[LC-ωPBE-D3(BJ)/SMD//B3LYP-D4 with no outer waters and a literature proton hydration energy] aqueous one-electron couple [WOF₅]⁻ + e⁻ ⇌ [WOF₅]²⁻ (remark: the same calculation in ωB97M-V/SMD missed its lab check; the method's mean absolute error on like measurements is 0.44 V): standard reduction potential E° versus the standard hydrogen electrode = -0.32 V
[r2SCAN+rVV10] isolated Ag adatom at the A step of stepped Re(0001) (square microfacet) (remark: this method missed its lab check on metal adatoms): atomic adsorption energy at the ascending step edge, relative to the free atom (negative if bound) = -3.544 eV
[optB88-vdW//rev-vdW-DF2] HCHO* → CH₂* + O* on the Si/Ti-terminated C54-TiSi₂(131) surface (lattice parameters a < b < c) (remark: the same calculation in rev-vdW-DF2 missed its lab check): forward barrier Ea,fwd, referenced to the adsorbed reactant = 0.81 eV, ETS relative to the gas-phase reactant = -1.54 eV
[HSE06 + transition-state theory with a kT/h prefactor] a Ga dangling bond (backed by three As) near the interface of Al2O3 on In0.5Ga0.5As(110), 1.2 Å into the In0.5Ga0.5As from interface 1, the upper (110) face of In0.5Ga0.5As against Al2O3, total charge +1, reaction: Ga-H + H on an anion → bare Ga + H2 (remark: one path at one site in one model; an end point may not be fully relaxed; the products have a lower arrangement; not checked against measurements): base-10 logarithm of the reverse rate constant (s⁻¹) including zero-point energy at 125 °C = 10.5, base-10 logarithm of the reverse rate constant (s⁻¹) including zero-point energy at 400 °C = 11.7
[HSE] monoclinic HfO2 (P21/c), Ta on Hf's site next to interstitial N, charge +1, spin 1/2, about C1 symmetry, nucleus: O with 4 Hf at 2.13 to 2.29 Å, 2.79 Å from the atom with the most spin (remark: this charge is never the stable one): ¹⁷O isotropic hyperfine coupling constant = -5.28 MHz, A_dip(¹⁷O) (A∥ = A_iso + 2A_dip) = -2.09 MHz, ¹⁷O nuclear quadrupole coupling e²Qq/h = -0.81 MHz, EFG asymmetry (Vxx − Vyy)/Vzz = 0.55, site spin magnetisation (Voronoi-cell integration) = 0.011 electrons, net s-electron spin within the atom's projector augmented-wave sphere = 0.001 electrons
[r²SCAN] In-Ga-Zn oxide (amorphous, 2:1:3 metal atomic ratio), In atom (bonded to 6 O at 2.07 to 2.48 Å), defect-free, melt-quenched sample 5 (remark: such values missed their lab check, which had only other elements; a learned potential made the glass): ¹¹⁵In quadrupolar coupling constant C_Q = 181 MHz, electric-field-gradient (EFG) asymmetry η = 0.36
[optB88-vdW//rev-vdW-DF2] the reaction AlCpI2* → AlI2* + (Cp)* on Al/Cu-terminated θ-CuAl2(101) (remark: this method puts whole depositions too far uphill): ΔE_rxn (species adsorbed separately) = 0.27 eV
[transition-state theory on r2SCAN+rVV10] single Al adatom at an A-type step on Al(111) with In in every other edge site (remark: this method missed its lab check on barriers; the adatom is metastable, as it's lower once it enters or rearranges the surface; the added element's arrangement is assumed): rate constant k(25 °C) per path for hops along the step's lower edge = 7.7e+06 s⁻¹, rate constant k(100 °C) per path for hops along the step's lower edge = 1.1e+08 s⁻¹, rate constant k(250 °C) per path for hops along the step's lower edge = 2.4e+09 s⁻¹, rate constant k(400 °C) per path for hops along the step's lower edge = 1.3e+10 s⁻¹
[r²SCAN] amorphous In-Ga-O with In:Ga = 2:1, In atom (bonded to 5 O; to 6 O without the defect; 3.12 Å from the defect) at two interstitial H from a split H2 (charge 0; as one H on metal and a hydroxyl; the metals nearest to either H are In at 1.7 Å, Ga at 2.5 Å, In at 2.7 Å, In at 2.8 Å and In at 3.0 Å) (remark: such values missed their lab check, which had only other elements; a learned potential made the glass): ¹¹⁵In quadrupolar coupling constant C_Q = 237 MHz, electric-field-gradient (EFG) asymmetry η = 0.56
[HSE] HfZrO₄ (hafnium zirconium oxide) (Pc, No. 7), Al–Sc complex (Al_{Hf}–Sc_{Hf}), polar orthorhombic phase, Hf and Zr in alternate (001) planes, charge -1, spin 1/2, about C1 symmetry, nucleus: O with 1 Sc at 2.04 Å, 1 Zr at 2.11 Å and 1 Hf at 2.16 Å, 2.81 Å from the atom with the most spin (remark: this charge is never the stable one): oxygen-17 hyperfine interaction tensor eigenvalue closest to zero = -1.82 MHz, ¹⁷O principal hyperfine coupling constant (middle by magnitude) = -1.96 MHz, ¹⁷O A-tensor eigenvalue of largest magnitude = -20.0 MHz, core correction A1c to the ¹⁷O Fermi-contact hyperfine coupling = 4.95 MHz
[HSE06 on r2SCAN geometries] amorphous Ga-Zn-O with Ga:Zn = 1:2, hydroxyl's O at interstitial H (charge -1; with two electrons trapped on metals) (remark: such values missed their lab check; a learned potential made the glass; some sites may ionize in a larger cell; some sites aren't minima in HSE06; most sites include a lasting rearrangement of the glass; most sites are probably less stable than at charge +1): mean absolute ¹⁷O NQCC (C_Q) of 32 oxygen sites = 5.79 MHz, minimum magnitude of the ¹⁷O quadrupolar coupling constant C_Q over 32 sites = 2.83 MHz, unsigned ¹⁷O QCC (C_Q), max. over 32 sites = 7.35 MHz, ¹⁷O NQCC (C_Q) magnitude scatter (1σ, N = 32 sites) = 1.25 MHz, size of the quadrupole coupling C_Q of ¹⁷O, mean over the 3 sites where it's bonded to 2 Ga = 6.61 MHz, absolute value of C_Q(¹⁷O), averaged over the 5 sites with 1 Ga + 1 Zn coordination = 6.35 MHz
[ωB97X-D3(BJ)] the product complex of the gas-phase ligand exchange AlF3 + Ga(CH3)3 → Al(CH3)F2 + Ga(CH3)2F, singlet: Ga-F internuclear distance for the bond formed in going from reactants to products = 2.01 angstrom, MBO of the Ga–F bond that forms in the reaction = 0.39
[r2SCAN-D4/SMD//B3LYP-D4 with no outer waters] aqueous conversion of [Sn(C3H4N2)2(H2O)3]²⁺ (roughly square pyramidal, singlet, ligand bound by 2 ring N, protonated at ring N ×2) to [Sn(C3H4N2)2(H2O)2]²⁺ (seesaw, singlet, ligand bound by 2 ring N, protonated at ring N ×2), balanced by liquid water; ligand, in any protonation state: pyrazole (remark: not checked against measurements): standard Gibbs energy change (ΔG°, 25 °C) = -4.7 kJ mol⁻¹
[LC-ωPBE-D3(BJ)/SMD//B3LYP-D4] the aqueous cleavage of the Si-Si bond of SiH3-SiH3 (a cluster model of silicon) by F⁻, no further explicit waters, etchant at 1 mol/L, associative path (remark: this method missed its lab check; with so few waters the separated reactants lie too high, so the etchant seems too reactive): ΔGRC relative to isolated reactants (T = 25 °C) = 13.6 kJ mol⁻¹, first transition-state free energy referenced to the reactants at infinite separation (silicon–fluorine bond formation, 25 °C) = 21.0 kJ mol⁻¹, ΔG of the adduct intermediate with respect to the separate reactants at 25 °C = -14.5 kJ mol⁻¹, G(product complex) − G(separated reactants) at 25 °C = 35.6 kJ mol⁻¹
[DD-r2SCAN] diamond cubic Si (Fd-3m), Bi on Si's site next to Se on Si's site, in its lowest form at each charge: relaxation volume of the defect with charge 0 = 18.0 Å^3, dE_f/dε for biaxial strain in the (001) plane, tension positive, q = 0 = -141 meV/%, strain sensitivity of the defect formation energy under [110] uniaxial tensile stress, signed minimum over orientations (q = 0) = -91 meV/%, strain sensitivity of the defect formation energy under [110] uniaxial tensile stress, signed maximum over orientations (q = 0) = -41 meV/%
[HSE06 on r2SCAN geometries] In-Ga-Zn oxide (amorphous, 1:4:1 metal atomic ratio), In atom (neighbours O at 2.10, 2.10, 2.12, 2.12 and 2.13 Å; nearest metal Ga at 3.23 Å; 4.43 Å from the defect) at an O vacancy holding one H (charge 0; as H on metal; the missing O was bonded to 3 Ga and 1 Zn; nearest metals Ga at 1.7 Å, Ga at 1.9 Å, Ga at 2.5 Å, Zn at 2.7 Å and Ga at 3.6 Å) (remark: a learned potential made the glass; it may ionize in a larger cell; this form is never the stable one in HSE06): s-channel spin population in the atom's projector augmented-wave sphere = 0.002 electrons, p contribution to the atom's net spin in its projector augmented-wave (PAW) sphere = 0.000 electrons, d spin density integrated over the atom's PAW sphere = 0.000 electrons
[HSE] zinc blende BN, C–H complex (C_{B}–Hᵢ), charge +1, spin 1/2, about C3v symmetry, nucleus: C with 1 H at 1.27 Å and 3 N at 1.44 Å, part of the defect and with the most spin: ¹³C hyperfine tensor eigenvalue with the smallest absolute value = 73.5 MHz, ¹³C hyperfine tensor eigenvalue with the second-largest absolute value = 73.5 MHz, ¹³C hyperfine tensor eigenvalue with the largest absolute value = 291 MHz, part of the ¹³C hyperfine constant a_iso due to core-electron spin polarization = -86.9 MHz
[one-shot HSE06 on r2SCAN+rVV10 orbitals and geometries] freestanding GaN thin film with (100) surfaces and 8 cation layers derived from the Fm-3m rocksalt structure, 2×2 in-plane cell, uptake of 3 H₂O per face per 36 Å² (remark: not checked against measurements; it may have no barrier to the lower form; sensitive to the arrangement of H; only metastable; the k-mesh can miss a band edge): average ionization potential of the two surfaces = 5.29 eV, χ (mean of both faces) = 3.11 eV, calculated VBM–CBM gap (counting any surface states) = 2.18 eV
[r2SCAN+rVV10 on rescaled r2SCAN geometries] Hf (P6₃/mmc, No. 194), C trapped at a vacancy, C adjacent to 6 Hf, including the cost of creating the vacancy, diamond as the carbon source (remark: not checked against measurements; a site further from the vacancy may bind it more): heat of solution without zero-point correction = 0.58 eV
[ωB97M-V//ωB97X-D3(BJ)] gas-phase oxidative addition Rh(acac)(cod) + N2H4 → Rh(acac)(NH2)2(cod), acac: acetylacetonate, cod: 1,5-cyclooctadiene (remark: this method missed its lab check on transition metals' reaction enthalpies): heat of reaction ΔH at 298 K = 19.1 kJ mol⁻¹, Gibbs free energy of reaction at 100 °C and 1 bar = 82.4 kJ mol⁻¹, Gibbs free energy of reaction at 200 °C and 1 bar = 99.0 kJ mol⁻¹, Gibbs free energy of reaction at 300 °C and 1 bar = 115.2 kJ mol⁻¹, Gibbs free energy of reaction at 400 °C and 1 bar = 131.0 kJ mol⁻¹
[optB86b-vdW on r2SCAN geometries] intermetallic RhAl (Pm3̄m, No. 221), Fe diffusing by the vacancy mechanism, substitutional on the Al site, paired with V_Al (remark: not checked against measurements): vacancy–solute binding energy, positive for attraction = -0.05 eV
[PW6B95-D3(BJ)//ωB97X-D3(BJ)] initial complex formed between Pt(CH₃)₂(CO)₂ and SiCl₂ in the gas phase en route to the insertion product Pt(SiCl₂CH₃)(CH₃)(CO)₂, multiplicity: singlet (remark: not checked against measurements): H(298 K) − ΣH(free reactants, 298 K) = -51.7 kJ mol⁻¹
[optB86b-vdW on r2SCAN geometries] CoSi₂ (cobalt silicide) (Fm3̄m, No. 225), Sb diffusing by the vacancy mechanism, substitutional on the Si site, paired with V_Si (remark: not checked against measurements; an upper bound; activation energies built on it missed their lab check): activation energy for migration in three dimensions = 1.60 eV, maximum saddle-point energy of the dopant-moving jumps, with the lowest dopant–vacancy pair as zero = 1.13 eV
[B2GP-PLYP-D3(BJ)//ωB97X-D3(BJ)] the gas-phase dissociation GaMe2(iPr-amd) → GaMe(iPr-amd) + CH3, iPr-amd: N,N'-diisopropylacetamidinato (remark: not checked against measurements): bond dissociation energy D_0 = 3.31 eV
[r2SCAN-D4//ωB97X-D3(BJ)] gas-phase abstraction Ru(acac)2(CO)2 + OH → Ru(CH3C(O)CHC(CH2)O)(acac)(CO)2 + H2O, acac: acetylacetonate (remark: the same calculation in ωB97M-V missed its lab check on activation energies): ΔH‡ (298 K, doublet path, vs. separated reactants) = -38.2 kJ mol⁻¹
[TASK] N substituting for O together with added H near the amorphous SiO₂/amorphous InGaZnO₄ interface (structural model 2), in the amorphous InGaZnO₄, 1.5 Å away from interface 1 (remark: one site in one model; the glass itself may hold the carrier; the passivant doesn't stay bonded at the defect; a nearby site is lower; a lower state of another sort isn't counted; includes a wider rearrangement of the stack; an unsure charge correction; its depth differs with its charge; the same calculation in HSE06 missed its lab check): thermodynamic charge-state transition energy (+6/+5) measured from the valence band top of amorphous InGaZnO₄ = 0.97 eV, thermodynamic charge-state transition energy (+6/0) measured from the valence band top of amorphous InGaZnO₄ = 0.67 eV
[TASK on r2SCAN geometries] heavily Cl-doped GaN (P6₃mc) at a doping level of 6.1×10²⁰ cm⁻³ (1.39% of N replaced), neutral dopants in a periodic supercell, undoped r2SCAN lattice parameters, without SOC (remark: not checked against measurements): electron–dopant scattering potential (rms matrix element × cell volume) for states 0.40 Å⁻¹ apart and 0.65 eV from the band edge = 160 eV Å³
[PBEsol on r2SCAN geometries] an extra Y atom in amorphous AlN, charge +3, Fermi level at mid-gap, mean over cells' lowest sites (remark: not checked against measurements; a learned potential made the glass): formation energy in the Y-rich limit (bulk Y reference) = -0.20 eV, incorporation energy relative to an isolated Y atom = -4.81 eV
[rev-vdW-DF2] bare Au(111) substrate, ordered monolayer of the carboxylic acid C13H10O2 (R-COOH → RCOO* + ½ H2, R = biphenyl-4-yl), 4.58 × 10¹⁴ molecules/cm², 2 per cell (remark: without the herringbone reconstruction): mean number of adsorbate–substrate bonds = 2 per molecule, mean bond length between adsorbate O and surface Au = 2.24 angstrom
[HSE] tetragonal rutile SnO₂, Sc-on-Sn substitution (Sc_{Sn}), charge +1, spin 1, about C2v symmetry, nucleus: Sn with 6 O at 2.01 to 2.18 Å, 2.18 Å from the atom with the most spin, mean of 2 alike (remark: the isotropic part lacks core polarization): smallest-magnitude principal value of the ¹¹⁹Sn hyperfine tensor = 50.0 MHz, intermediate-magnitude principal component of the tin-119 hyperfine interaction = 53.1 MHz, largest-magnitude principal value of the ¹¹⁹Sn hyperfine tensor = 60.0 MHz
[HSE06 on r2SCAN geometries] amorphous In-Ga oxide (In:Ga = 1:5), O atom (bonded to 3 Ga at 1.90 to 1.95 Å), defect-free, quenched sample 3 (remark: such values missed their lab check; a learned potential made the glass): C_Q(¹⁷O) = 6.75 MHz
[binary-encounter-Bethe (BEB) theory on G0W0 levels//ωB97X-D3(BJ)] gaseous MoMe2, name: dimethylmolybdenum (remark: not checked against measurements): maximum total ionisation cross section by electron impact = 14.1 Å², electron energy at the ionization cross section maximum = 65 eV